Simulation summary

TiSe [No. 62]
functional: DFT-r2SCAN
fractional change in magnetic moment per fractional change in volume: 3.40
bulk modulus (K): 107 GPa

Hf2PdAg3 [P4mm]
functional: DFT-r2SCAN
fractional change in magnetic moment per fractional change in volume: 0.78
bulk modulus (K): 141 GPa

Sc2Ni3Rh3 [No. 47]
functional: DFT-r2SCAN
fractional change in magnetic moment per fractional change in volume: 1.99
bulk modulus (K): 174 GPa

YFeRhGe2 [I-4m2]
functional: DFT-r2SCAN
fractional change in magnetic moment per fractional change in volume: 0.70
bulk modulus (K): 126 GPa

Sr2CoPdN [No. 123]
functional: DFT-r2SCAN
fractional change in magnetic moment per fractional change in volume: 0.75
bulk modulus (K): 68.2 GPa

SrLa14Y [No. 123]
functional: DFT-r2SCAN
fractional change in magnetic moment per fractional change in volume: 1.52
bulk modulus (K): 22.4 GPa

MnCrSe4 [No. 10]
functional: r2SCAN+rVV10
fractional change in magnetic moment per fractional change in volume: 0.47
bulk modulus (K): 40.6 GPa

Ta2NbSe2S4 [Cm]
functional: r2SCAN+rVV10
fractional change in magnetic moment per fractional change in volume: 0.74
bulk modulus (K): 35.8 GPa